Compound	Space group	Theory	Result
monoclinic La$_{3}$PTe$_{2}$	C2/m	r²SCAN+rVV10	Drude plasma frequency 3.23 eV; Fermi-surface rms average of v$_{F}$ 5.19 ×10⁵ m/s; ρ$_{0λ}$ product 25.3 ×10⁻¹⁶ Ω m²; minimum plasma frequency 2.73 eV; highest plasma frequency ω$_{p}$ in any direction 3.46 eV; resistivity–mean free path product along the best axis 22.3 ×10⁻¹⁶ Ω m²
tetragonal Hf$_{2}$Ir$_{3}$Sc	P4/mmm	DFT (r2SCAN)	Drude plasma frequency 4.96 eV; Fermi-surface rms average of v$_{F}$ 5.59 ×10⁵ m/s; ρ$_{0λ}$ product 12.6 ×10⁻¹⁶ Ω m²; minimum plasma frequency 3.54 eV; highest plasma frequency ω$_{p}$ in any direction 6.97 eV; resistivity–mean free path product along the best axis 7.09 ×10⁻¹⁶ Ω m²
orthorhombic CuEuSn$_{2}$	Cmcm	DFT (r2SCAN)	Drude plasma frequency 3.30 eV; Fermi-surface rms average of v$_{F}$ 4.76 ×10⁵ m/s; ρ$_{0λ}$ product 23.3 ×10⁻¹⁶ Ω m²; minimum plasma frequency 2.32 eV; highest plasma frequency ω$_{p}$ in any direction 3.81 eV; resistivity–mean free path product along the best axis 18.9 ×10⁻¹⁶ Ω m²
tetragonal Sc$_{4}$Se$_{3}$Si	I4/mmm	DFT (r2SCAN)	Drude plasma frequency 4.07 eV; Fermi-surface rms average of v$_{F}$ 5.61 ×10⁵ m/s; ρ$_{0λ}$ product 17.3 ×10⁻¹⁶ Ω m²; minimum plasma frequency 3.07 eV; highest plasma frequency ω$_{p}$ in any direction 4.49 eV; resistivity–mean free path product along the best axis 14.7 ×10⁻¹⁶ Ω m²
monoclinic Au$_{6}$Hf$_{2}$Ru	C2/m	DFT (r2SCAN)	Drude plasma frequency 3.84 eV; Fermi-surface rms average of v$_{F}$ 5.17 ×10⁵ m/s; ρ$_{0λ}$ product 19.5 ×10⁻¹⁶ Ω m²; minimum plasma frequency 3.39 eV; highest plasma frequency ω$_{p}$ in any direction 4.10 eV; resistivity–mean free path product along the best axis 16.6 ×10⁻¹⁶ Ω m²
orthorhombic Au$_{3}$Sn$_{2}$Sr$_{3}$	Cmcm	DFT (r2SCAN)	Drude plasma frequency 3.08 eV; Fermi-surface rms average of v$_{F}$ 4.36 ×10⁵ m/s; ρ$_{0λ}$ product 24.5 ×10⁻¹⁶ Ω m²; minimum plasma frequency 2.18 eV; highest plasma frequency ω$_{p}$ in any direction 3.46 eV; resistivity–mean free path product along the best axis 19.0 ×10⁻¹⁶ Ω m²
tetragonal O$_{6}$RhRuSn	P4$_{2}$nm	DFT (r2SCAN)	Drude plasma frequency 0.77 eV; Fermi-surface rms average of v$_{F}$ 1.07 ×10⁵ m/s; ρ$_{0λ}$ product 93.3 ×10⁻¹⁶ Ω m²; minimum plasma frequency 0.72 eV; highest plasma frequency ω$_{p}$ in any direction 0.87 eV; resistivity–mean free path product along the best axis 77.5 ×10⁻¹⁶ Ω m²
Sr2PdPt4Sn3	P-4m2	DFT (r2SCAN)	Drude plasma frequency 4.28 eV; Fermi-surface rms average of v$_{F}$ 5.61 ×10⁵ m/s; ρ$_{0λ}$ product 15.5 ×10⁻¹⁶ Ω m²; minimum plasma frequency 3.40 eV; highest plasma frequency ω$_{p}$ in any direction 4.66 eV; resistivity–mean free path product along the best axis 13.0 ×10⁻¹⁶ Ω m²
TiFeRuIr	F-43m	DFT (r2SCAN)	Drude plasma frequency 3.42 eV; Fermi-surface rms average of v$_{F}$ 5.37 ×10⁵ m/s; ρ$_{0λ}$ product 23.6 ×10⁻¹⁶ Ω m²; current spin polarization 11 %
orthorhombic Pd$_{3}$Rh$_{3}$Sc$_{2}$	Pmmm	DFT (r2SCAN)	Drude plasma frequency 4.62 eV; Fermi-surface rms average of v$_{F}$ 3.77 ×10⁵ m/s; ρ$_{0λ}$ product 9.49 ×10⁻¹⁶ Ω m²; minimum plasma frequency 3.75 eV; highest plasma frequency ω$_{p}$ in any direction 5.07 eV; resistivity–mean free path product along the best axis 7.64 ×10⁻¹⁶ Ω m²
tetragonal Ag$_{4}$Au$_{4}$Ge	I4/mmm	DFT (r2SCAN)	Drude plasma frequency 5.86 eV; Fermi-surface rms average of v$_{F}$ 9.09 ×10⁵ m/s; ρ$_{0λ}$ product 13.6 ×10⁻¹⁶ Ω m²; minimum plasma frequency 5.80 eV; highest plasma frequency ω$_{p}$ in any direction 5.99 eV; resistivity–mean free path product along the best axis 11.8 ×10⁻¹⁶ Ω m²
Sc3CoPd2	P4/mmm	DFT (r2SCAN)	Drude plasma frequency 4.48 eV; Fermi-surface rms average of v$_{F}$ 5.49 ×10⁵ m/s; ρ$_{0λ}$ product 14.3 ×10⁻¹⁶ Ω m²; minimum plasma frequency 2.11 eV; highest plasma frequency ω$_{p}$ in any direction 5.28 eV; resistivity–mean free path product along the best axis 10.6 ×10⁻¹⁶ Ω m²